Calculated properties

Formula & Space group & System & Theory & Remark & Density of states within about 0.2 eV of the Fermi level [states/eV per atom] \\
\hline
TaNbAsP & Imm2, No. 44 & (010) slab, thickness t = 5.1 Å & DFT (PBEsol) & - & 1.057 \\
SbGaSe$_{2}$Te & Cm, No. 8 & 2D slab, 2 ML & DFT-LDA & doubtful & 0.148 \\
ZrGa$_{2}$ & Cmmm, No. 65 & (010) slab, thickness t = 19.5 Å & DFT (PBEsol) & - & 0.371 \\
Ni$_{2}$In$_{3}$ & P-3m1, No. 164 & (10-10) slab, thickness t = 11.3 Å & DFT (PBE) & - & 0.495 \\
TiNbO$_{4}$ & Cmmm, No. 65 & (010) slab, thickness t = 3.4 Å & DFT (PBE) & - & 0.509 \\
PtPdGeSi & Pmc21 & (110) surface, 9.3 Å film & r2SCAN meta-GGA & - & 0.333 \\
CuAuSn & - & (001)-oriented film, thickness ≈ 13 Å & PW91 & - & 0.459 \\
B2 ScAg & Pm-3m & (110) surface, 7.2 Å film & DFT (PBEsol) & - & 1.174 \\
Bi2Te3-type indium sesquitelluride & - & - & DFT (PBEsol) & - & 0.306 \\
nickel monogermanide & - & (100)-oriented film, thickness ≈ 8 Å & DFT-LDA & - & 0.559 \\
titanium(II) selenide & Pnma, No. 62 & (001) slab, thickness t = 12.5 Å & DFT (PBE) & doubtful: this method may have relaxed the cell to another structure than the given one & 1.194 \\
LaNiBP & P4/nmm, No. 129 & (100) slab, thickness t = 6.0 Å & DFT (PBE) & - & 0.569 \\